Simulation summary

## CeCs<sub>2</sub>S<sub>3</sub> [#63]
hybrid DFT (HSE06) results
theoretical least direct gap: 2.29 eV
theoretical band gap with spin-orbit coupling: 2.15 eV
theoretical least direct gap with spin-orbit coupling: 2.15 eV

## C4H6ClLiO6 [P-1]
hybrid DFT (HSE06) results
theoretical least direct gap: 7.10 eV
theoretical band gap with spin-orbit coupling: 7.08 eV